crystal, case, theory, shortest W-W distance in the cluster [angstrom], nearest-neighbor distance to a surface Ru atom [angstrom], Σq_Bader over the cluster atoms [e], "cluster-projected net spin moment, Hirshfeld scheme [μ_B]", adhesion energy relative to the free cluster frozen in its supported geometry (positive = bound) [eV]
a 6-atom W cluster on bare RuAl(110), lowest heaped or upright form, GGA-PBEsol, 2.39, 2.42, 0.04, 0.0, 19.28